First-principles data

CuPtF6 in P-1, Cr substituting for Pt, 1 in 6 by r²SCAN+rVV10 -> net spin moment of the cell 8 μB, largest spin moment on one atom 1.741 μB
MgLaNO in Pca21, Sb substituting for Mg, 1 in 8 by AM05 (remark: doubtful: the moment doesn't fit the electron count, so bands are partly filled on this k-mesh) -> net spin moment of the cell 0.817 μB, largest spin moment on one atom 0.251 μB